Calculated properties

BaIrIn2 [Cmcm] by HSE06 -> near-Fermi-level density of states (DOS, window half-width ≈ 0.2 eV) 0.422 states/eV per atom
SrMg2Hg2 [I4/mmm, No. 139] by r2SCAN -> near-Fermi-level density of states (DOS, window half-width ≈ 0.2 eV) 0.522 states/eV per atom
Nb3Si2 [P4/mbm, No. 127], +1.6% isotropic strain within the (100) plane by LAK -> near-Fermi-level density of states (DOS, window half-width ≈ 0.2 eV) 0.599 states/eV per atom
Cu3Ge [Pm-3m], +1.5% shear strain between [001] and [110] by PBEsol+D3(BJ) -> near-Fermi-level density of states (DOS, window half-width ≈ 0.2 eV) 0.294 states/eV per atom, avg. Fermi velocity vF 10.11 10⁵ m/s, E_strain 0.734 meV/atom, shear stress τ 1.310 GPa
Pt5Mn [P4/mmm, No. 123] by r2SCAN (remark: not the ground state) -> near-Fermi-level density of states (DOS, window half-width ≈ 0.2 eV) 1.024 states/eV per atom, spin polarization near the Fermi level 25.65 %, isotropic shear modulus μ (Hill approximation) 72.34 GPa, Young's modulus E in the Hill approximation 196.7 GPa, C11 374.9 GPa, C12 137.2 GPa
B5P2NSb2 [R3m, No. 160] by r2SCAN -> near-Fermi-level density of states (DOS, window half-width ≈ 0.2 eV) 0.075 states/eV per atom
WGe2 [I4/mmm, No. 139], +3.6% biaxial strain in (001), no Poisson relaxation by MS0 -> near-Fermi-level density of states (DOS, window half-width ≈ 0.2 eV) 0.253 states/eV per atom, avg. Fermi velocity vF 4.087 10⁵ m/s, E_strain 63.60 meV/atom, mean in-plane stress σ∥ (positive = tensile) 15.36 GPa
Hf3Ti3CoSeS [P-6, No. 174], +0.8% isotropic strain within the (0001) plane by PBEsol -> near-Fermi-level density of states (DOS, window half-width ≈ 0.2 eV) 0.602 states/eV per atom, E_strain 1.695 meV/atom, mean in-plane stress σ∥ (positive = tensile) 1.831 GPa